At the HISS level, an N vacancy near the interface of SiO₂ on the polar faces of GaN (3.2-Å depth in GaN relative to interface 2, (0001̄) (N-polar) GaN face adjoining SiO₂, bonded to 4 Ga atoms) (remark: one site in one model; a metastable level in HSE06; not converged with the cell's size; the same calculation in HSE06 missed its lab check) shows a +3/+2 CTL relative to the GaN VBM of 1.27 eV and a +2/+1 CTL relative to the GaN VBM of 1.16 eV.
According to DFT (r2SCAN), a Si(N)-Mg(Si) pair in β-Si₃N₄ in No. 176 (lowest-energy structure taken separately for each charge) (remark: not checked against measurements) has a ΔV_rel (q = +3, EF = EV) of 1.4 Å³, a V_rel (q = +3, EF = CBM) of 8.3 Å³, a slope of defect formation energy vs. (001) biaxial tensile strain, charge state +3, Fermi level at VBM of -221 meV/%, a strain derivative of the defect formation energy for uniaxial stress along [100] (tensile strain positive), charge state +3, EF at the VBM, minimum over defect orientations of -132 meV/% and a max ∂E_form/∂ε for [100] uniaxial stress, tension positive, maximum taken over orientations, charge state q = +3, εF = VBM of 40 meV/%.